Computed values

crystal  space group  theory  E_f [eV per atom]
Li3BS3  R3m  r²SCAN  -1.1